First-principles data

We ran DFT (PBEsol) on MgZnGe<sub>2</sub>O<sub>4</sub> in Pm, #6 (ordered Pm structure with 58% unlike-atom pairs) and found that its cell volume per atom is 13.5 A^3/atom.

When magnesium zinc oxide (Mg<sub>3</sub>Zn<sub>5</sub>O<sub>8</sub>) in P3m1, #156 is calculated with DFT (PBEsol), the lattice parameter a is 3.259 angstrom, the cell parameter along the c axis is 20.63 angstrom, the density is 4.619 g/cm³ and the mean nearest-neighbour distance is 1.973 angstrom.

When Ti<sub>4</sub>Nb<sub>4</sub>Si<sub>5</sub>Ge<sub>3</sub> in Pm, #6 (+0.75% uniaxial deformation along [100]) is calculated with DFT (PBE), the density of states within about 0.4 eV of the Fermi energy is 0.548 states/eV per atom.

We ran DFT (PBEsol) on elpasolite Cs<sub>2</sub>NaYBr<sub>6</sub> and found that its theoretical smallest direct gap is 4.167 eV.